Computed values

Ga-Zn-O in the amorphous phase (Ga:Zn at. ratio 1:2), Zn atom (bonded to 3 O; to 4 O without the defect; 2.84 Å from the defect) at interstitial H (charge -1; as a hydroxyl; nearest metals Zn at 2.5 Å, Zn at 2.6 Å, Ga at 2.7 Å, Zn at 2.7 Å and Ga at 2.7 Å) / DFT-r2SCAN (remark: such values missed their lab check; a learned potential made the glass; metals trap two of the electrons, and in HSE06 such forms are almost never as stable as charge +1; includes a lasting rearrangement of the glass) / ⁶⁷Zn quadrupole coupling C_Q (eQV_zz/h) 48.7 MHz / quadrupole asymmetry parameter η 0.05